Calculated properties

r2SCAN gives Sr3Sn2Ge2 [#71] a N(E_F) of 0.42 per eV per atom. r2SCAN predicts that Pd6AuSb2 [C2/m] has a number of electrons in occupied 5p states per Sb atom of 3.2 and an occupied Sb 5p band centre relative to E_F of -4.58 eV. r2SCAN + spin-orbit coupling predicts that VPt5P [#123] has a V orbital moment for magnetization along the c axis of 0.097 μB and a m_L(V) with spins along the a direction of 0.105 μB. r2SCAN+rVV10 predicts that BaCuScTe3 [#63] has a calculated band gap of 0.42 eV.